1. Ca<sub>4</sub>SnTe<sub>5</sub> in #139: r2SCAN mean electron effective mass 0.15 electron masses
2. C<sub>14</sub>H<sub>10</sub> in #4: PBEsol+D3(BJ) (remark: doubtful) mean electron effective mass 3.12 electron masses
3. SrZrWO<sub>6</sub> in #149: r2SCAN mean electron effective mass 2.32 electron masses
4. Ba<sub>2</sub>Ca<sub>2</sub>AsBiS in #107, same cell size and shape as Ba<sub>2</sub>Ca<sub>2</sub>SbBiS: PBEsol mean electron effective mass 0.19 electron masses
5. LiPbCoH6 in P3m1: r2SCAN mean electron effective mass 1.11 electron masses
6. ScGaAl<sub>2</sub>O<sub>6</sub> in #164: r2SCAN mean electron effective mass 0.46 electron masses
7. polar orthorhombic ZrO<sub>2</sub>, -3% equibiaxial strain in (010): revTPSS mean electron effective mass 1.58 electron masses
8. Sr<sub>2</sub>CaNAs in #74: LDA (remark: doubtful: the gap is so narrow that the bands may be inverted) mean electron effective mass 0.12 electron masses
9. SiCl<sub>3</sub> in #148, +0.75% shear deformation between [1-100] and [11-20]: rev-vdW-DF2 (remark: doubtful) mean electron effective mass 1.47 electron masses
10. fergusonite YNbO4 in C2/c: HISS mean electron effective mass 1.27 electron masses
11. Cu<sub>3</sub>NO<sub>3</sub>Se in #161: HLE17 mean electron effective mass 0.71 electron masses
12. C46H54Si2 in P-1, at 2 GPa: non-SCC DFTB+LJ (tight binding) (remark: doubtful) mean electron effective mass 8.24 electron masses
13. Cu<sub>2</sub>CdSiS<sub>2</sub>Se<sub>2</sub> in #5, +0.75% shear deformation between [100] and [010]: HSE06 mean electron effective mass 0.18 electron masses
14. Ga3AlPSb3 in Pmm2: HSE06 mean electron effective mass 0.15 electron masses
15. alpha-O in C2/m, at 1.5 GPa: mBJ mean electron effective mass 2.63 electron masses
16. ordered Si<sub>0.5</sub>Ge<sub>0.5</sub>C in #156: MS0 mean electron effective mass 0.39 electron masses
17. LiGaSe<sub>2</sub> in #115: r2SCAN+D4 mean electron effective mass 0.19 electron masses
18. C<sub>6</sub>H<sub>5</sub>FN<sub>2</sub> in #2, P = 3 GPa: HSE06+D3(BJ) (remark: doubtful) mean electron effective mass 4.19 electron masses
19. NbSeSH in R3m, -1.5% uniaxial strain along [11-20]: r2SCAN (remark: doubtful) mean electron effective mass 0.67 electron masses
20. Mg<sub>2</sub>PbZnTe<sub>4</sub> in #8: LDA mean electron effective mass 0.33 electron masses
21. cubic perovskite BaZrO<sub>3</sub>, -1% equibiaxial strain in (110): r2SCAN mean electron effective mass 0.51 electron masses
22. C22F14 in P21/c, -3% biaxial strain in the (010) plane, other dimensions held: HSE12 mean electron effective mass 2.09 electron masses
23. ordered In<sub>0.1</sub>Ga<sub>0.1</sub>Al<sub>0.8</sub>As<sub>0.4</sub>P<sub>0.6</sub> in #6: PBEsol (remark: doubtful) mean electron effective mass 0.34 electron masses
24. La2STeH2 in P-3m1: PBEsol+D3(BJ) mean electron effective mass 0.35 electron masses